According to r2SCAN+rVV10, the reaction Si-O + HF → Si-F + H-O of one molecule with one Si-O bond in non-crystalline Si₂N₂O (scission of one 1.63 Å bond chosen for its low-lying transition state, with 3 O and 1 N around the attacked silicon and 2 Si subtending 122° at the leaving oxygen) (remark: not checked against measurements; a learned potential made the glass) has a relative energy ΔE of the reactant complex (free gas + empty glass = 0) of -0.61 eV.

According to PBE0-D3(BJ) on r2SCAN+rVV10 geometries, the reaction Si-O + HF → Si-F + H-O of one molecule with one Si-O bond in organosilicate glass (SiCOH) with one methyl group to each Si (modelled as Si22C22O33H66) (at one 1.63 Å bond picked as typical, with the attacked Si bonded to 3 O and 1 C, and the leaving O to 2 Si at an angle of 148° to the bond) (remark: not checked against measurements; the glass is a bond-switching model) has a relative energy ΔE of the reactant complex (free gas + empty glass = 0) of -0.31 eV.

According to PBE0-D3(BJ) on r2SCAN+rVV10 geometries, the reaction Si-Si + NH3 → Si-NH2 + H-Si of one molecule with one Si-Si bond in Si₄₄O₆₆ model of amorphous SiOₓ with x = 1.5 (at one 2.34 Å bond picked as typical, with the attacked Si bonded to 2 O and 2 Si, and the leaving Si to 4 Si at angles of 96°, 97° and 104° to the bond) (remark: not checked against measurements; the glass is a bond-switching model; other bonds change too) has a relative energy ΔE of the reactant complex (free gas + empty glass = 0) of -0.66 eV.

At the r2SCAN on r2SCAN+rVV10 geometries level, the reaction P=O + NH3 → P(NH2)-OH of one molecule with one P=O bond in phosphosilicate glass (P/Si molar ratio 0.125, simulated as Si₃₂P₄O₇₄) (one reacting P=O bond (1.45 Å, chosen for a low TS), attacked P center bonded to 4 O in all, the bond's O to 1 P) (remark: not checked against measurements; the glass is a bond-switching model; other bonds change too) shows a relative energy ΔE of the reactant complex (free gas + empty glass = 0) of -0.27 eV.